First-principles data

Formula, Symmetry, Case, Theory, Separation between the germanium atom and each of its 4 nearest boron atoms [Å], Ge–B bond-stretching stiffness for each of the 4 B atoms closest to Ge [eV/Å²]
zinc-blende BP, F-43m, "Ge on P's site, charge -1", DFT-r2SCAN, 2.05, 9.8